Computed values

[PBEsol, with HSE06's band energies] NaBaHgBi (space group No. 216), carriers: holes: m*_DOS,h (HSE06 bands) = 1.98 m0